First-principles data

r²SCAN+U predicts that Cr$_{2}$Si$_{5}$O$_{12}$ (P$\bar{1}$) has a shear modulus of 38 GPa and a Young's modulus of 90 GPa.

r²SCAN+DMFT at 600 K gives LiVMo$_{2}$N$_{4}$ (Pnnm) (double counting: following, bands: r2scan, kelvin: 600) a magnetic ions' share of the states at the poorer edge of the gap by DMFT, taken as 0 if there is no gap or a wide band sets it of 0.00 %.